When one Co atom on free-standing monolayer 1T-ZrS2 with one S vacancy in the upper face (at the transition state for passing through) is calculated with r2SCAN+rVV10, the height above the mid-plane of the sheet is 0.35 Å, the net Bader charge of Co is -0.16 e, the shortest Co–Zr interatomic distance is 2.35 Å, the shortest Co–S interatomic distance is 2.44 Å and the distortion energy of the sheet is 0.38 eV.
We ran r2SCAN+rVV10 on single Ti atom on free-standing monolayer 1H-MoS2 with a V_MoS3 vacancy complex (one Mo and three neighbouring S, cut from the upper face) (adatom arriving from the upper side, at its relaxed position) (remark: this method missed its lab check) and found that its height above the mid-plane of the sheet is -0.17 Å.
When V/1H-NbS2 monolayer with one upper-face S monovacancy (one V atom, no substrate) (activated state for permeation through the membrane) is calculated with rev-vdW-DF2, the height above the mid-plane of the sheet is -0.70 Å, the net Bader charge of V is 1.21 e, the Hirshfeld spin moment of V is 0.00 Bohr magnetons, the total magnetisation is 0 Bohr magnetons, the shortest V–S interatomic distance is 2.21 Å and the shortest V–Nb interatomic distance is 2.69 Å.
We ran r2SCAN+rVV10 on one Mn atom on a substrate-free 1T-TiS2 single layer with an isolated S vacancy in the upper atomic plane of S (relaxed adsorption configuration, approached from below) (remark: this method missed its lab check) and found that its height above the mid-plane of the sheet is -2.38 Å.
We ran r2SCAN+rVV10 on one Mg atom on a substrate-free 1T-PtSe2 single layer with an isolated Se vacancy in the upper atomic plane of Se (adatom arriving from the upper side, at its relaxed position) (remark: this method missed its lab check) and found that its height above the mid-plane of the sheet is 1.27 Å.
We ran r2SCAN+rVV10 on one K atom on free-standing monolayer 1H-WSe2 with a vacancy of one W and three of its Se neighbours (cut from the upper face) (at the transition state for passing through) and found that its height above the mid-plane of the sheet is -0.58 Å, its net Bader charge of K is 0.72 e, its Hirshfeld spin moment of K is 0.02 Bohr magnetons, its total magnetisation is 1 Bohr magnetons, its shortest K–Se interatomic distance is 2.86 Å and its shortest K–W interatomic distance is 3.25 Å.
When one Na atom on free-standing monolayer 1T-PtSe2 with one Se vacancy in the upper face (where it lands from above) is calculated with r2SCAN+rVV10 (remark: this method missed its lab check), the height above the mid-plane of the sheet is 2.19 Å.
We ran r2SCAN+rVV10 on isolated K atom on free-standing monolayer octahedral (1T) PtSe2 with one Pt site vacant (relaxed adsorption configuration, approached from below) (remark: this method missed its lab check) and found that its height above the mid-plane of the sheet is -2.73 Å.
We ran r2SCAN+rVV10 on single K atom on free-standing monolayer 1H-MoS2 with a V_MoS3 vacancy complex (one Mo and three neighbouring S, cut from the upper face) (adatom arriving from the upper side, at its relaxed position) (remark: this method missed its lab check) and found that its height above the mid-plane of the sheet is 3.05 Å.
When single Bi atom on freestanding monolayer 1H-MoS2 with an O_S substitutional defect in the upper face (activated state for permeation through the membrane) is calculated with r2SCAN+rVV10, the height above the mid-plane of the sheet is -0.76 Å, the net Bader charge of Bi is 0.93 e, the Hirshfeld spin moment of Bi is 0.09 Bohr magnetons, the total magnetisation is 1 Bohr magnetons, the shortest Bi–O interatomic distance is 2.22 Å and the shortest Bi–S interatomic distance is 2.44 Å.
When one In atom on free-standing monolayer h-BN with a 21.8° tilt boundary of pentagons and heptagons, with B-B bonds (where it lands from above) is calculated with r2SCAN+rVV10 (remark: this method missed its lab check), the height above the mid-plane of the sheet is 2.51 Å.
When one Al atom on free-standing monolayer 1T-TiS2 with one S vacancy in the upper face (where it lands from above) is calculated with r2SCAN+rVV10 (remark: this method missed its lab check), the height above the mid-plane of the sheet is 1.57 Å.